We ran r2SCAN on hexagonal Al3CuY2 in P6_3/mmc and found that its interband imaginary permittivity ε″ at 3 eV is 12 and its interband imaginary permittivity ε″ at 5 eV is 9.4.

When (NH4)4HgBr6 in P4/mnc is calculated with r²SCAN+rVV10 shifted to the HSE06 gap, the static refractive index n(0) is 1.83, the electronic contribution to the dielectric constant is 3.35, the RI at 589 nm is 1.88, the optical birefringence (λ → ∞) is 0.098, the birefringence at a wavelength of 589 nm is 0.112 and the Abbe no. is 21.

When orthorhombic Au5MgSr12 in Immm is calculated with r2SCAN, the saturation magnetisation μ_0M_s is 0.003 T and the degree of spin polarisation at the Fermi energy is 13 %.

When B1 lithium chloride is calculated with r2SCAN, the E_form is -2.07 eV per atom. In experiments on it, the formation enthalpy is -408 kJ/mol (cubic).

We ran r²SCAN+rVV10 on CmH2Cl in P-3m1 and found that its E above hull is 0.0 meV per atom, its cohesive energy per atom is 3.86 eV per atom, its ρ_calc is 7.70 g cm⁻³, its total magnetic moment is 0.00 μB per formula unit and its formation energy with SOC is -1.322 eV per atom.

When orthorhombic CuAg3Se2 in Ibam is calculated with HSE06, the theoretical smallest direct gap is 1.48 eV and the theoretical fundamental gap including spin–orbit effects is 1.00 eV.

We ran r2SCAN on hexagonal GaRuNb in P6_3/mmc and found that its Fermi-level density of states is 0.52 per eV per atom.

We ran r²SCAN+rVV10 on Ba3Br5Cl in C2/c and found that its mh* along b is 0.50 mₑ, its hole mass 21° off the c-axis is 2.6 mₑ and its effective mass of holes at an angle of 2° to [101] is 3.1 mₑ.